Cp adsorbed on Al-terminated Ni2Al3(10-11) was studied in rev-vdW-DF2, where its sum of net atomic Bader charges over the adsorbate equals -1.93 e, its work function change upon adsorption at one adsorbate per 1.21 nm² equals -0.03 eV and its highest harmonic vibrational frequency of the adsorbate equals 3091 cm⁻¹.
Within r²SCAN+rVV10, AlEt3 adsorbed on fluorinated anatase TiO2(101), with 5.2 terminal F and 5.2 bridging F per nm² (coverage 0.86 × 10¹⁴ cm⁻², molecular state) (remark: the gap nearly closes, so it's sensitive to the cell and method; at best metastable, as a reacted form is lower in r2SCAN+rVV10) is found to have an adsorbate charge state from Bader charge analysis (net charge, electron gain negative) of 0.98 e, an adsorption-induced vacuum level shift of -1.72 eV and an absolute value of the Hirshfeld magnetic moment on the adsorbate of 0.98 Bohr magnetons.
Al(C2H5)3Cl adsorbed on the Al-terminated NiAl(100) surface was studied in rev-vdW-DF2, where its sum of net atomic Bader charges over the adsorbate equals -0.95 e, its work function change upon adsorption at one adsorbate per 1.0 nm² equals -0.52 eV and its highest harmonic vibrational frequency of the adsorbate equals 2985 cm⁻¹.
SiH3 on Si-terminated tetragonal MoSi2(112) in the presence of preadsorbed chlorine (4.8 × 10¹⁴ atoms/cm²) (periodic surface cell of 1.24 square nanometres) was studied in rev-vdW-DF2 (remark: the surface itself rearranges; the layer rearranges into a higher form than its reference, and a lower one may exist), where its sum of net atomic Bader charges over the adsorbate equals 0.18 e, its ΔΦ (after minus before adsorption) equals -0.36 eV and its highest harmonic vibrational frequency of the adsorbate equals 2162 cm⁻¹.
NH(ads) on bare monoclinic-phase HfO2(-111) (coverage 0.76 × 10¹⁴ cm⁻², molecular state) was studied in r²SCAN+rVV10, where its adsorbate charge state from Bader charge analysis (net charge, electron gain negative) equals -0.40 e, its adsorption-induced vacuum level shift equals -0.27 eV and its absolute value of the Hirshfeld magnetic moment on the adsorbate equals 0.00 Bohr magnetons.
CO adsorbed on Si-terminated NiSi2(111) precovered with 15.6 Ni per nm² (periodic surface cell of 1.15 square nanometres) was studied in rev-vdW-DF2, where its sum of net atomic Bader charges over the adsorbate equals -0.18 e, its ΔΦ (after minus before adsorption) equals 0.11 eV and its highest harmonic vibrational frequency of the adsorbate equals 2017 cm⁻¹.
SiHI2 adsorbed on Si-terminated NbSi2(10-12) precovered with 5.2 I per nm² (periodic surface cell of 1.53 square nanometres) was studied in rev-vdW-DF2 (remark: the surface itself rearranges), where its sum of net atomic Bader charges over the adsorbate equals -0.17 e, its ΔΦ (after minus before adsorption) equals 0.16 eV and its highest harmonic vibrational frequency of the adsorbate equals 2139 cm⁻¹.
AlCl2(ads) on (Al,Ir)-terminated IrAl(110) with F preadsorbed at 11.7 nm⁻² (periodic surface cell of 1.02 square nanometres) was studied in rev-vdW-DF2 (remark: the surface itself rearranges; an adsorbed state may be short-lived; the layer has a lower arrangement that the search missed; may include a further rebuilding of the surface), where its sum of net atomic Bader charges over the adsorbate equals 1.13 e, its ΔΦ (after minus before adsorption) equals -0.35 eV and its highest harmonic vibrational frequency of the adsorbate equals 576 cm⁻¹.
Within r²SCAN+rVV10, adsorbed HBr on Cu(100) with a c(2×2) Cl overlayer at 0.5 ML coverage in four-fold hollow sites (coverage 0.99 × 10¹⁴ cm⁻², molecular state) is found to have an adsorbate charge state from Bader charge analysis (net charge, electron gain negative) of 0.00 e and a change in surface work function due to the adsorbate of 0.25 eV.
Within rev-vdW-DF2, Ru(acac)2(CO)2 adsorbed on Ru(0001) precovered with 15.7 Zn per nm² (1.59 nm² cell, acac: acetylacetonate) is found to have a sum of net atomic Bader charges over the adsorbate of -0.09 e, a ΔΦ (after minus before adsorption) of -0.43 eV and a highest harmonic vibrational frequency of the adsorbate of 3111 cm⁻¹.
EtOH adsorbed on TiN(111), with a full layer of F in the places of the next N (coverage 1.08 × 10¹⁴ cm⁻², molecular state) was studied in r²SCAN+rVV10 (remark: an idealized termination), where its adsorbate charge state from Bader charge analysis (net charge, electron gain negative) equals 0.02 e and its change in surface work function due to the adsorbate equals -0.16 eV.
CH3CHOH on Mo(110) with 3.6 preadsorbed PF3 per nm² (periodic surface cell of 1.12 square nanometres) was studied in rev-vdW-DF2, where its sum of net atomic Bader charges over the adsorbate equals -0.34 e, its ΔΦ (after minus before adsorption) equals -0.36 eV and its highest harmonic vibrational frequency of the adsorbate equals 3492 cm⁻¹.
SF6/Si0.5Ge0.5(100) with OH bonded to the dimer Si and H bonded to the dimer Ge, alternating from side to side along the row (coverage 0.82 × 10¹⁴ cm⁻², molecular state) was studied in r²SCAN+rVV10 (remark: one random arrangement of the alloy; at best metastable, as a reacted form is lower in r2SCAN+rVV10), where its adsorbate charge state from Bader charge analysis (net charge, electron gain negative) equals -0.03 e and its adsorption-induced vacuum level shift equals 0.02 eV.
XeF2 on the (101) surface of α-cristobalite SiO2 carrying 4.9 F atoms per nm² (coverage 0.61 × 10¹⁴ cm⁻², molecular state) was studied in r²SCAN+rVV10, where its adsorbate charge state from Bader charge analysis (net charge, electron gain negative) equals 0.01 e and its adsorption-induced vacuum level shift equals -0.08 eV.
Within r²SCAN+rVV10, Pt(MeCp)Me3 adsorbed on GaN(0001), with OH on three in four of the top Ga atoms and H2O on the rest (coverage 0.95 × 10¹⁴ cm⁻², molecular state) (remark: the slab has an unscreened polarization field; the surface is metastable, as it has a lower form) is found to have an adsorbate charge state from Bader charge analysis (net charge, electron gain negative) of 0.01 e and an adsorption-induced vacuum level shift of -0.11 eV.
Within rev-vdW-DF2, atomic Cl adsorbed on Al/Rh-terminated RhAl(110) precovered with 6.9 Cl per nm² (1.01 nm² cell) is found to have a sum of net atomic Bader charges over the adsorbate of -0.66 e, a ΔΦ (after minus before adsorption) of 0.11 eV and a highest harmonic vibrational frequency of the adsorbate of 237 cm⁻¹.
GaMe3 adsorbed on AlN(10-10), with one F on each top Al and one H on each top N (coverage 1.08 × 10¹⁴ cm⁻², molecular state) was studied in r²SCAN+rVV10, where its adsorbate charge state from Bader charge analysis (net charge, electron gain negative) equals 0.03 e and its adsorption-induced vacuum level shift equals -0.05 eV.
Within r²SCAN+rVV10, InMe3 adsorbed on Pt(111), with a quarter layer of O in fcc hollows (2×2) (coverage 0.94 × 10¹⁴ cm⁻², molecular state) (remark: at best metastable, as a reacted form is lower in r2SCAN+rVV10) is found to have an adsorbate charge state from Bader charge analysis (net charge, electron gain negative) of 0.10 e and a change in surface work function due to the adsorbate of -0.22 eV.
Within rev-vdW-DF2, Ru(tmm)(CO)3 adsorbed on Al-terminated RuAl(100) precovered with 14.9 Al per nm² (1.61 nm² cell, tmm: trimethylenemethane) (remark: the surface itself rearranges; an adsorbed state may be short-lived; the layer is metastable) is found to have a sum of net atomic Bader charges over the adsorbate of -7.19 e and a ΔΦ (after minus before adsorption) of 0.02 eV.
Within rev-vdW-DF2, SiHCl2 on the Si-terminated PtSi(011) surface (axes b < a < c) with a precoverage of 6.3 Cl per nm² (periodic surface cell of 1.58 square nanometres) is found to have a sum of net atomic Bader charges over the adsorbate of 0.22 e, a ΔΦ (after minus before adsorption) of 0.07 eV and a highest harmonic vibrational frequency of the adsorbate of 2216 cm⁻¹.
SiH2I2(ads) on (Ni,Si)-terminated NiSi(111) with Cl preadsorbed at 6.9 nm⁻² (periodic surface cell of 1.16 square nanometres) was studied in rev-vdW-DF2 (remark: it may split as it lands), where its sum of net atomic Bader charges over the adsorbate equals 0.03 e, its ΔΦ (after minus before adsorption) equals 0.11 eV and its highest harmonic vibrational frequency of the adsorbate equals 2201 cm⁻¹.
Within rev-vdW-DF2, iodine adatom on Si-terminated TaSi2(10-12) bearing 11.8 preadsorbed Si atoms per square nanometre (periodic surface cell of 1.53 square nanometres) is found to have a sum of net atomic Bader charges over the adsorbate of -0.46 e, a ΔΦ (after minus before adsorption) of 0.05 eV and a highest harmonic vibrational frequency of the adsorbate of 141 cm⁻¹.
TiCpCl3 adsorbed on Al-terminated γ-TiAl(110) precovered with 5.8 C2H5 per nm² (periodic surface cell of 1.37 square nanometres) was studied in rev-vdW-DF2 (remark: the surface itself rearranges; may include a further rebuilding of the surface), where its sum of net atomic Bader charges over the adsorbate equals -0.05 e, its ΔΦ (after minus before adsorption) equals 0.17 eV and its highest harmonic vibrational frequency of the adsorbate equals 3169 cm⁻¹.
C2H4 adsorbed on a free monolayer of WS2 (coverage 0.72 per nm², intact) was studied in r²SCAN+rVV10, where its adsorbate charge state from Bader charge analysis (net charge, electron gain negative) equals 0.01 e and its adsorption-induced vacuum level shift equals -0.04 eV.
SiH2(NEt2)2 adsorbed on 4H-SiC(0001), with one H on each top Si atom (coverage 0.64 per nm², intact) was studied in r²SCAN+rVV10, where its adsorbate charge state from Bader charge analysis (net charge, electron gain negative) equals -0.01 e and its adsorption-induced vacuum level shift equals -0.09 eV.
O3 on Cp-precovered Rh(211) (1.7 Cp/nm²) (periodic surface cell of 1.78 square nanometres) was studied in rev-vdW-DF2 (remark: an adsorbed state may be short-lived; it may split as it lands; the search may have missed a lower arrangement of the layer), where its sum of net atomic Bader charges over the adsorbate equals -0.82 e, its ΔΦ (after minus before adsorption) equals 0.31 eV and its highest harmonic vibrational frequency of the adsorbate equals 766 cm⁻¹.
Ir(CH2CHCHCH) on Ir(100) was studied in rev-vdW-DF2, where its sum of net atomic Bader charges over the adsorbate equals -0.19 e, its work function change upon adsorption at one adsorbate per 1.19 nm² equals -0.91 eV and its highest harmonic vibrational frequency of the adsorbate equals 3069 cm⁻¹.
Within r²SCAN+rVV10, MoO2Cl2 adsorbed on H-terminated Ge(110), with one H on each top Ge atom (coverage 0.74 × 10¹⁴ cm⁻², molecular state) is found to have an adsorbate charge state from Bader charge analysis (net charge, electron gain negative) of -0.05 e and an adsorption-induced vacuum level shift of 0.23 eV.
Within rev-vdW-DF2, MoBr on Si-terminated Mo3Si(110) with 17.7 preadsorbed Si atoms per nm² (periodic surface cell of 1.35 square nanometres) (remark: the surface itself rearranges; an adsorbed state may be short-lived; the search may have missed a lower arrangement of the layer) is found to have a sum of net atomic Bader charges over the adsorbate of 0.00 e, a ΔΦ (after minus before adsorption) of 0.28 eV and a highest harmonic vibrational frequency of the adsorbate of 256 cm⁻¹.
Within rev-vdW-DF2, CCCHC(CF2)O adsorbed on Al/Cu-terminated θ-CuAl2(101) is found to have a sum of net atomic Bader charges over the adsorbate of -3.50 e, a work function change upon adsorption at one adsorbate per 1.41 nm² of 0.02 eV and a highest harmonic vibrational frequency of the adsorbate of 3028 cm⁻¹.
Within rev-vdW-DF2, Al(C2H5)Br/D0_23-ZrAl3(110) (Al-terminated) is found to have a sum of net atomic Bader charges over the adsorbate of -0.56 e, a work function change upon adsorption at one adsorbate per 1.47 nm² of 0.09 eV and a highest harmonic vibrational frequency of the adsorbate of 2981 cm⁻¹.
Within rev-vdW-DF2, SiH2Cl adsorbed on the CO-precovered Si-terminated CoSi2(111) surface (3.6 CO/nm²) (periodic surface cell of 1.12 square nanometres) is found to have a sum of net atomic Bader charges over the adsorbate of 0.00 e, a ΔΦ (after minus before adsorption) of 0.10 eV and a highest harmonic vibrational frequency of the adsorbate of 2114 cm⁻¹.